DFT results

Within optB88-vdW on rev-vdW-DF2 geometries, an ordered monolayer of the thiol C4H10S (R-SH → RS* + ½ H2, R = butyl) on bare (110)-oriented niobium surface (4.34 molecules/nm², 1 per cell) (remark: this kind of calculation missed its lab check; such changes were mostly too negative; noisy by about 0.05 eV) is found to have a work function shift ΔΦ on coating of -2.09 eV. An ordered monolayer of the carboxylic acid C19H38O2 (R-COOH → RCOO* + ½ H2, R = octadecyl) on clean RuAl(110) surface (5.32 molecules/nm², 2 per cell) was studied in optB88-vdW on rev-vdW-DF2 geometries (remark: this kind of calculation missed its lab check; r2SCAN+rVV10's magnetism here may be an artefact; such changes were mostly too negative; noisy by about 0.05 eV), where its work function shift ΔΦ on coating equals -1.55 eV.